| Compound | System | Method | Remark | ¹⁷O quadrupole coupling constant (C_Q) [MHz] |
|---|---|---|---|---|
| amorphous InGaZnO4 | O atom (bonded to 1 In and 2 Zn; 3.48 Å from the defect) at an O vacancy (charge 0; the missing O was bonded to 1 In and 3 Zn; nearest metals In at 1.6 Å, Zn at 1.8 Å, Zn at 2.2 Å, Zn at 2.6 Å and In at 3.2 Å) | HSE06 on r2SCAN geometries | such values missed their lab check; a learned potential made the glass | 2.61 |
| amorphous InGaO_x (In/Ga = 1/5) | O atom (bonded to 3 Ga; 2.60 Å from the defect) at an O vacancy holding one H (charge -1; as H on metal; the missing O was bonded to 3 Ga; nearest metals Ga at 1.9 Å, Ga at 2.0 Å, Ga at 2.6 Å, Ga at 3.2 Å and Ga at 3.4 Å) | HSE06 on r2SCAN geometries | such values missed their lab check; a learned potential made the glass; metals trap two of the electrons, and in HSE06 such forms are almost never as stable as charge +1 | 5.28 |